| formula | symmetry | case | functional | remark | result |
|---|---|---|---|---|---|
| amorphous SiO₂ with 4.1 OH/nm² | - | reaction O-H* + HfCl4 → O-HfCl3* + HCl at a full inhibitor layer of 2,2,6,6-tetramethyl-3,5-heptanedione (enol) (bound by Hthd + OH* → C11H19O2* + H2O; 1.4 per nm²), 1.45 nm² of surface per supercell | HSE06-D3(BJ)//r2SCAN+rVV10 | not checked against measurements; one patch of a glass that a learned potential made; the reference layer relaxed to a lower form; the slab has a lower form | reaction energy (from the separated reactants to the adsorbed products) -0.60 eV; reaction energy (from the separated reactants to the separated products) -0.78 eV |
| MoBr₂ on Mo(110) | - | - | rev-vdW-DF2 | - | net Bader charge on the adsorbate -0.61 e; work function change on adsorption (one adsorbate per 1.12 nm²) -0.11 eV; highest harmonic wavenumber of the adsorbate 242 cm-1 |
| tantalum(III) nitride (TaN) | P6̄2m, #189 | oxygen interstitial (Oᵢ), ground-state configuration, O adjacent to 4 Ta and 6 N, O₂ gas as the O reservoir | DFT (r2SCAN) | not checked against measurements | solution energy (without zero-point energy) -2.36 eV; solution energy (with zero-point energy) -2.29 eV |
| rhombohedral diantimony tritelluride | R3̄m, #166 | tin substitutional on tellurium (SnTe), 6c site, 3-fold coordinated by antimony, average site–Sb distance 3.00 Å | hybrid DFT (HSE06) | - | distance from the Sn atom to its nearest neighbour, Sb (charge -1) 2.97 Å; displacement of the Sn atom from the lattice site (charge -1) 0.48 Å; distance from the Sn atom to its nearest neighbour, Sb (charge -2) 2.97 Å; displacement of the Sn atom from the lattice site (charge -2) 0.50 Å |
| CH₃CH₂CH₃ adspecies on the Al termination of Al₃Ti(110) | - | - | rev-vdW-DF2 | - | zero-point energy change on adsorption 0.01 eV; net Bader charge on the adsorbate -0.06 e; work function change on adsorption (one adsorbate per 1.4 nm²) -0.06 eV; highest harmonic wavenumber of the adsorbate 2996 cm-1 |
| hydroxylated monoclinic HfO2(-111), with 2.3 terminal OH and 2.3 bridging OH per nm² | - | C atom (bonded to H, O and C) of intact adsorbed benzaldehyde, coverage 0.76 per nm² | HSE06 ΔSCF on r2SCAN+rVV10 geometries | its lab check passed, but had no case like this; less sure, as electrons probably drifted into a level that the hole pulls down | core-level C 1s binding energy (from the vacuum level of the adsorbate-free surface, calibrated to one measured line) 293.39 eV |
| Si vacancy defect near the (001) Si/Si₃N₄ interface | - | 3.8 Å from interface 1 on the Si side | HISS | one site in one model; a metastable level in HSE06; includes a wider rearrangement of the stack; the same calculation in HSE06 missed its lab check | transition level above valence band of Si (+2/+1) 0.28 eV |
| InGaZnO4 | P2/m | Al on Zn's site next to a vacancy of Zn, Ga and Zn ordered in rows, charge 0, spin 1/2, about C1 symmetry | PBEsol on HSE06 geometries | this charge is never the stable one | net spin on all the Al atoms 0.00 electrons; net spin on all the Ga atoms -0.01 electrons; net spin on all the In atoms 0.00 electrons; net spin on all the O atoms 0.98 electrons; net spin on all the Zn atoms 0.04 electrons |
| a-SiOₓ with x = 1.5 and one extra Sn atom | - | net charge +1, Fermi energy at midgap, cell average over ground-state sites | r2SCAN+rVV10 on r2SCAN geometries | not checked against measurements; the glass is a bond-switching model | solution energy (against bulk Sn) 2.55 eV; solution energy (against a free Sn atom) -0.84 eV |
| a-InGaZnO (In:Ga:Zn = 5:1:6) | - | O atom (bonded to 2 In and 2 Zn at 1.98 to 2.17 Å), melt-quench model no. 3, without defects | LAK on r2SCAN geometries | such values missed their lab check; a learned potential made the glass | quadrupole coupling C_Q of ¹⁷O -2.05 MHz |
| the gas-phase dissociation MoBr(CO)4 → MoBr(CO)3 + CO | - | - | PBE0-D3(BJ)//ωB97X-D3(BJ) | not checked against measurements | bond dissociation energy at 0 K 1.17 eV |
| copper (Cu) | Fm3̄m, #225 | substitutional-interstitial Rh-O pair (Rh on the Cu site), 108-site cell, d_pair = 3.06 Å, 3 host neighbors in common, CN(O–Cu) = 6 | PBEsol on rescaled r2SCAN geometries | not checked against measurements | binding energy (positive if they attract) -0.057 eV |
| the gas-phase dissociative electron attachment e⁻ + Ge(O)H2 → Ge(O)H⁻ + H | - | - | ωB97M-V//ωB97X-D3(BJ) | not checked against measurements | thermochemical threshold energy at 0 K 0.68 eV |
| amorphous indium antimony oxide with In:Sb = 5:1 | - | - | TASK | a learned potential made the glass; not checked against measurements; this method's gaps are too narrow, to judge by measurements on In-Ga-Zn oxides; larger cells give narrower gaps | calculated gap with tail states 1.93 eV |
| gas-phase proton-transfer reaction Co(CH₂CHCH₂)(CO)₃ + CH₃OH → Co(CH₃O)(CO)₃ + CH₃CHCH₂ | - | - | transition-state theory with Eckart tunneling on PW6B95-D3(BJ)//ωB97X-D3(BJ) | the same calculation in ωB97M-V missed its lab check on rates; needs a change of spin, so may be far slower | log10 of the rate constant in cm³ molecule⁻¹ s⁻¹ (100 °C, triplet path, high-pressure limit) -26.2; log10 of the rate constant in cm³ molecule⁻¹ s⁻¹ (200 °C, triplet path, high-pressure limit) -23.3; log10 of the rate constant in cm³ molecule⁻¹ s⁻¹ (300 °C, triplet path, high-pressure limit) -21.4; log10 of the rate constant in cm³ molecule⁻¹ s⁻¹ (400 °C, triplet path, high-pressure limit) -20.0 |
| amorphous In-Ga-Zn oxide (In:Ga:Zn = 3:1:2) | - | In atom (bonded to 5 O; 3.95 Å from the defect) at interstitial H (charge -1; as a hydroxyl; nearest metals Ga at 2.5 Å, In at 2.8 Å, Zn at 2.8 Å, Zn at 3.2 Å and Ga at 3.3 Å) | LAK on r2SCAN geometries | such values missed their lab check, which had only other elements; a learned potential made the glass; it may ionize in a larger cell; metals trap two of the electrons, and in HSE06 such forms are almost never as stable as charge +1 | quadrupole coupling C_Q of ¹¹⁵In 162 MHz |
| bare C54-TiSi2(001) | - | C atom (bonded to H and 2 C) of intact adsorbed acetylacetone (enol), coverage 0.64 per nm² | r2SCAN ΔSCF on r2SCAN+rVV10 geometries | not checked against measurements; the thin slab distorts; the surface is metastable, as it has a lower form | core-level C 1s binding-energy shift (relative to C bonded to H and 2 C in gaseous Hacac, after adding the adsorbate-free surface's work function) -2.15 eV; initial-state part of the C 1s shift (relative to C bonded to H and 2 C in gaseous Hacac, after adding the adsorbate-free surface's work function) 0.20 eV; final-state (screening) part of the C 1s shift (relative to C bonded to H and 2 C in gaseous Hacac, after adding the adsorbate-free surface's work function) -2.35 eV |
| a-InZnO (In:Zn = 1:3) | - | O atom (bonded to 2 In and 2 Zn; 2.70 Å from the defect) (the lower in coupling of 2 such) at interstitial H (charge -1; as a hydroxyl; nearest metals Zn at 2.2 Å, Zn at 2.3 Å, In at 2.5 Å, In at 2.6 Å and In at 2.6 Å) | DFT (r2SCAN) | such values missed their lab check; a learned potential made the glass; it may ionize in a larger cell; metals trap two of the electrons, and in HSE06 such forms are almost never as stable as charge +1; includes a lasting rearrangement of the glass | quadrupole coupling C_Q of ¹⁷O -0.95 MHz; field-gradient asymmetry η 0.89 |
| aluminium (Al) | Fm3̄m, #225 | one-dimensional strain normal to (111), laterally clamped | DFT (r2SCAN) | - | strain energy (at 1.2% tensile strain) 1.1 meV/atom; strain energy (at 3% tensile strain) 6.4 meV/atom; strain energy (at 6% tensile strain) 23.3 meV/atom; strain energy (at 9% tensile strain) 47.8 meV/atom; strain energy (at 12% tensile strain) 78.0 meV/atom; strain energy (at 15% tensile strain) 112.0 meV/atom |
| N_O + H near the interface of amorphous HfO₂ on amorphous InGaZn₄O₇ | - | 0.5 angstroms inside the InGaZn₄O₇ (amorphous) from interface 1 | HISS | one site in one model; a metastable level in HSE06; the passivant doesn't stay bonded at the defect; its depth differs with its charge; the same calculation in HSE06 missed its lab check | transition level above valence band of amorphous InGaZn4O7 (+1/0) 1.94 eV |
| HfO₂ (polar orthorhombic, No. 29) doped with La on 3.12% of cation sites and F on 1.56% of anion sites | - | zero pressure, single Hf₃₁LaO₆₃F SQS realization, uniform (no nucleation or domain walls) switching via Pbcm with through-plane O displacement past the cations | DFT (LDA) | not checked against measurements | switching barrier 159.5 meV per formula unit; energy of the reversed state relative to the start, with the dopants left in place -0.1 meV per formula unit; spontaneous polarization (half the charge switched along c) 66.2 μC/cm² |
| bixbyite diindium trioxide | Ia3̄, #206 | bismuth substitutional on indium (BiIn), Wyckoff position 24d, coordinated by 6 O at an average distance of 2.19 Å | DFT (r2SCAN) | - | distance from the Bi atom to its nearest neighbour, O (charge +2) 2.10 Å; displacement of the Bi atom from the lattice site (charge +2) 0.02 Å; distance from the Bi atom to its nearest neighbour, O (charge +1) 2.19 Å; displacement of the Bi atom from the lattice site (charge +1) 0.00 Å; distance from the Bi atom to its nearest neighbour, O (charge 0) 2.26 Å; displacement of the Bi atom from the lattice site (charge 0) 0.02 Å |
| gas-phase proton-transfer reaction BBr₃ + N₂H₄ → BBr₂NHNH₂ + HBr | - | - | ωB97X-D3(BJ) | - | B-Br distance (reacting bond in the first reactant) 1.89 Å; B-Br Mayer bond order (reacting bond in the first reactant) 1.38; Hirshfeld charge on the B in the first reactant 0.09 e; H-N distance (reacting bond in the second reactant) 1.02 Å; H-N Mayer bond order (reacting bond in the second reactant) 0.99 |
| chlorotrimethylsilane on the bare RuAl(110) surface | - | adsorbed without dissociation, 1.00/nm² | r2SCAN+rVV10 | at best metastable, as a reacted form is lower in r2SCAN+rVV10 | deformation energy of the surface 0.05 eV; deformation energy of the adsorbate 0.04 eV; interaction energy of the deformed adsorbate and surface -0.98 eV; nonlocal dispersion term of the adsorption energy -0.42 eV |